Calculated properties

crystal & case & method & remark & result \\
\hline
the gas-phase ion-pair formation e⁻ + ScCl2(NCO) → ScCl2⁺ + NCO⁻ + e⁻ & - & CCSD(T)//ωB97X-D3(BJ) & not checked against measurements & reaction threshold energy from thermochemistry at 0 K 8.95 eV \\
Ge(100)-(2×1), with one H on each dimer atom & band of the Ge-H stretch of GeH bonded to three Ge (8 modes per cell), 1.3 nm² cell & r2SCAN+rVV10 & not checked against measurements; this method's intensities are noisy on Si and Ge, and weak ones by twofold or more & infrared intensity I⊥ (per cell, field perpendicular to the surface plane) 240 km/mol \\
amorphous phase of In-Ga-Zn-O with 3:1:1 cation stoichiometry & In atom (with a share of the trapped electrons; neighbours O at 2.16, 2.20, 2.25 and 2.27 Å; nearest metal In at 2.78 Å; 1.99 Å from the defect) at an O vacancy holding one H (charge -1; as H on metal; the missing O was bonded to 3 In; nearest metals In at 1.8 Å, In at 2.0 Å, In at 2.5 Å, Zn at 2.6 Å and In at 3.6 Å) & DFT-r2SCAN & not checked against measurements; a learned potential made the glass; metals trap two of the electrons, and in HSE06 such forms are almost never as stable as charge +1; without the cell's charged background, about 0.2 eV higher per unit of positive charge; with the core hole its sign may differ & ΔEB(In 1s, initial state) with respect to the pristine-film In average 0.26 eV; In 1s BE shift (initial state only, same atom, defective minus pristine) 0.17 eV \\
reaction Ru(tmm)(CO)3* → Ru(CH2C(CH)CH2)(CO)3* + H* on Ru(0001) precovered with 10.1 O per nm² & 1.59 nm² cell, tmm: trimethylenemethane & harmonic transition-state theory on RPBE//rev-vdW-DF2 & may be too fast, as any rise to the separated fragments isn't counted; the reactant is unbound in this method, so this means little & log10 kf(200 °C) in s⁻¹ 1.4; log10 kf(300 °C) in s⁻¹ 3.4; log10 kf(400 °C) in s⁻¹ 4.7 \\
aqueous oxidation of the Si-Si bond of SiH2(OH)-SiH2CH3 (a cluster model of carbon-doped silicon) by peracetic acid & microsolvated by 3 additional H2O, c(etchant) = 1 mol/L, oxidation in multiple steps & PBE0-D3(BJ)/SMD//B3LYP-D4 & this method missed its lab check; in ωB97M-V/SMD it lies below a neighboring minimum, so is no barrier from that side & Gibbs free energy of the first transition state (Si-O bond formation and 2 H transfers) relative to the separated reactants at 25 °C 66.5 kJ mol⁻¹; relative Gibbs energy of TS2 (2 H transfers, 25 °C, separated reactants = 0) 66.0 kJ mol⁻¹ \\
the reaction N2* → 2 N* on Mo(110) precovered with 23.2 B per nm² & 1.12 nm² cell & harmonic transition-state theory on RPBE//rev-vdW-DF2 & - & lg(k_rev/s⁻¹) at 300 °C, site-normalised, unit coverages -6.9; log10 of the reactive sticking coefficient at 300 °C -12.0 \\
the fcc Rh(111) / 11 atomic planes of Ta-terminated rock-salt TaN(111) / fcc Rh(111) junction & listed from the bottom up, matched at 4:3:4 surface cells, strained by up to 0.1%, each crystal's close-packed rows turned from the last one's by 30° then 30°, the two leads twinned & DFT-PBEsol & the same calculation in r2SCAN missed its lab check; an idealized interface; a lower structure may exist & interface work of adhesion, TaN/top Rh 6.17 J/m2 \\
an isolated pair of neutral N and Co atoms & lowest electronic state found, relative to the separate atoms & scalar-relativistic LDA & not checked against measurements & interaction energy at a separation of 0.4 Å 759.0 eV; interaction energy at a separation of 0.45 Å 542.1 eV; interaction energy at a separation of 0.5 Å 382.2 eV; interaction energy at a separation of 0.6 Å 190.6 eV; interaction energy at a separation of 0.7 Å 97.97 eV; interaction energy at a separation of 0.8 Å 51.49 eV \\
gas-phase reaction AlH2Cl → AlCl + H2 & - & RPBE//PBE0-D3(BJ) & not checked against measurements & reaction enthalpy at 298 K 50.0 kJ mol⁻¹ \\
adsorbed CHNCHO on Cu(111) & - & rev-vdW-DF2 & - & shortest C–Cu bond length between adsorbate and surface 1.93 Å; shortest N–Cu bond length between adsorbate and surface 2.01 Å; shortest O–Cu bond length between adsorbate and surface 2.22 Å; r_max(C–H), adsorbate-internal bonds 1.11 Å; r_max(C–N), adsorbate-internal bonds 1.37 Å; C–O bond length in the adsorbate 1.24 Å \\
pristine bixbyite-type In2O3(111) after adsorption of 13.5 H/nm² & reaction 1/2 H2(g) → H(surface), surface unit cell of 1.78 nm² & r2SCAN+rVV10 & not checked against measurements; a rebuilt layer, which a real surface needn't reach; electrons probably enter the slab's conduction band, so it's sensitive to the cell and method & ΔEr averaged over coverage from 0 to this value -0.14 eV; ΔEr averaged over the coverage interval starting at 10.1 nm⁻² and ending at this coverage 0.13 eV \\
gaseous hydrogen chloride (HCl) & Cl atom (bonded to H), free gas-phase molecule & r2SCAN+rVV10 & - & interatomic distance between bonded Cl and H atoms 1.28 Å \\
adsorbed CH2CF2 on Ir(111) & - & RPBE//rev-vdW-DF2 & the same calculation in rev-vdW-DF2 missed its lab check on binding energies & harmonic ΔG_ads at 200 °C, 10 Pa 0.74 eV; harmonic ΔG_ads at 300 °C, 10 Pa 1.01 eV; harmonic ΔG_ads at 400 °C, 10 Pa 1.27 eV \\
gas-phase oxidative addition Rh(C2H4)(acac) + CH3CH2I → Rh(C2H4)(C2H5)(acac)I & acac: acetylacetonate & transition-state theory with Eckart tunneling on PBE0-D3(BJ)//ωB97X-D3(BJ) & the same calculation in ωB97M-V missed its lab check on rates; overstated, as the saddle lies below the reactants; may be far slower at low pressure; backside and radical paths weren't searched & base-10 logarithm of the limiting high-pressure rate constant k∞ in cm³ molecule⁻¹ s⁻¹ at 100 °C -11.7; base-10 logarithm of the limiting high-pressure rate constant k∞ in cm³ molecule⁻¹ s⁻¹ at 200 °C -12.5; base-10 logarithm of the limiting high-pressure rate constant k∞ in cm³ molecule⁻¹ s⁻¹ at 300 °C -13.1; base-10 logarithm of the limiting high-pressure rate constant k∞ in cm³ molecule⁻¹ s⁻¹ at 400 °C -13.4 \\
reaction Ni(CH2CHCH2)(Cp)* → Ni(CH2CHCH2)* + (Cp)* on Ni-terminated δ-Ni2Si(100) (axes b < a < c) & - & rev-vdW-DF2 & this method puts whole depositions too far uphill & reaction energy at infinite separation of the adsorbed species -0.08 eV \\
(2×1) reconstruction of clean Si(001) & band of the antisymmetric deformation of SiH3 bonded to C (mixed with the umbrella of SiH3 bonded to C; 2 modes per cell) at the reacting site after the step SiH4(g) → SiH3* + H* (at the two atoms of one dimer (bare Si and bare C)), 2.4 nm² supercell & DFT-PBEsol & the product may have lower forms & intensity-weighted centroid of the harmonic frequencies 1863 cm-1 \\